Calculated properties

Ti3O5(OH)2 in C2/m | r²SCAN+rVV10 | electron effective mass m* 3.20 m0
Ca2H3Cl in No. 164 | DFT-r2SCAN | electron effective mass m* 0.64 m0
Ca(O2)Br in No. 12 | DFT-r2SCAN | electron effective mass m* 3.50 m0
CaIn2O4 in No. 63 | DFT-r2SCAN | electron effective mass m* 0.27 m0
PtInF6 in No. 12 | r²SCAN+rVV10 | electron effective mass m* 3.00 m0
ordered Hg0.75Zn0.25Cl2 in No. 166 | r²SCAN+rVV10 | electron effective mass m* 0.40 m0
Pb12Ta9O20F29 in No. 87 | DFT-r2SCAN | electron effective mass m* 2.60 m0
C16H22La2O14P4 in No. 2 | r²SCAN+rVV10 | electron effective mass m* 4.20 m0
LiHfCoSn in F-43m | DFT-r2SCAN | electron effective mass m* 1.90 m0
Cs3AcV2S8 in No. 164 | r²SCAN+rVV10 | electron effective mass m* 1.80 m0
LaAgSnTe3 in No. 63 | r²SCAN+rVV10 | electron effective mass m* 0.40 m0
Cs2Al2O3F2 in No. 12 | DFT-r2SCAN | electron effective mass m* 0.43 m0
Pb4Sn3WO13 in No. 160 | DFT-r2SCAN | electron effective mass m* 0.35 m0
RbCeCuSe3 in No. 63 | r²SCAN+rVV10 | electron effective mass m* 40.00 m0
CsRb3K2As2 in P3m1 | r²SCAN+rVV10 | electron effective mass m* 0.18 m0
CsTbGeS4 in P21 | r²SCAN+rVV10 | electron effective mass m* 1.20 m0